Computed values

With HSE06, we obtain for a (10-10)-oriented slab of Ti4Nb3Pt2 (about 8 Å thick (on the ordered crystal's own axes), with Ni for the outermost Pt) a computed band-gap energy of 0.0 eV.